DFT results

r²SCAN gives an ordered alloy with silicon at a site fraction x = 1/8 on the aluminum sublattice of aluminum nitride [P6₃mc] (wurtzite, charge-neutral Al₇SiN₈ supercell, space group P3m1, (101̄0)[1̄21̄0] shear, other stress components relaxed) a d(Al–N) of the most stretched bond at shear strain γ = 17.5% of 2.056 Å, a d(Al–N) of the most stretched bond at shear strain γ = 21% of 2.071 Å, a d(Al–N) of the most stretched bond at shear strain γ = 24.5% of 2.076 Å and a d(Al–N) of the most stretched bond at shear strain γ = 28% of 2.056 Å.